Calculated properties

| Crystal | Space group | System | Functional | Nuclear quadrupole coupling constant of ¹¹B [MHz] | η_EFG | net spin within the atom's Voronoi cell [electrons] | Ns↑ − Ns↓ in the atom's PAW sphere [electrons] | p-projected spin magnetization within the atom's PAW sphere [electrons] |
|---|---|---|---|---|---|---|---|---|
| boron nitride | F4̄3m | magnesium-for-boron substitution paired with a nitrogen vacancy, charge +1, spin 1/2, about C3v symmetry, nucleus: B with 3 N at 1.48 to 1.49 Å, with the most spin, mean of 3 alike | DFT-HSE06 | 3.44 | 0.05 | 0.167 | 0.005 | 0.067 |